At the HSE level, H_i near the a-La$_{2}$O$_{3}$/a-HfO$_{2}$ interface (amorphous HfO$_{2}$ layer, 3.8 Å away from interface 1, bonded to 1 oxygen when the charge is +1, and to 2 hafnium and 2 lanthanum when it is -1) (remark: one site in one model; shallow levels aren't counted; its depth differs with its charge) shows a stable charge state q at E$_{F}$ = E$_{V}$ (amorphous La$_{2}$O$_{3}$) of 1 e and a charge state of lowest formation energy at the conduction band minimum of amorphous La$_{2}$O$_{3}$ of -1 e.